First-principles data

InN (P-6m2) by PET-MAD-S 1.6 (machine-learned potential) → E − EWZ 541.6 meV/atom
InAlO3 (R3c) by PBE → formation energy from the elements -2.23 eV/atom
Al2 Ba1 O6 Zr1 (R32, no. 155), at 4 GPa by revPBE → atomic volume 11.1 Å³ per atom
Mg1 O2 Zn1 (P3m1, no. 156), +3% shear strain between [1-100] and [11-20] by HSE06@PBE → computed bandgap energy 3.41 eV [lab value: Mg0.5Zn0.5O (alloy): band gap 4.5 eV (film)]
zinc-blende cadmium(II) selenide (F4̄3m, no. 216) by PET-OMat-S (machine-learned potential) (remark: without LO-TO splitting) → ω_max(Γ) 155 cm^-1 [lab value: zone-centre TO phonon 169 cm⁻¹ (zincblende, 300 K)]
zinc-blende CdTe (F-43m), +2.4% uniaxial strain along [111], other dimensions held by HSE06 → computed smallest direct gap 1.156 eV [lab value: unstrained CdTe (zincblende, F-43m): band gap 1.43 eV (298 K)]
wurtzite GaP (P63mc) by GFN1-xTB (tight binding) → bulk modulus K 69 GPa [lab value: GaP (F-43m): bulk modulus 88.8 GPa]
S1 Se1 W1 (P3̄m1, no. 164), +1.2% uniaxial strain along [1-100] by PBE+D3(BJ) → unit-cell parameter a 3.241 angstrom, unit cell dimension c 12.44 angstrom, mass per unit volume 8.717 g/cm3, mean distance to the closest neighbouring atom 2.452 angstrom, shortest bond length from S to its first coordination sphere 2.413 angstrom, maximum first-shell S–neighbour separation r_max 2.422 angstrom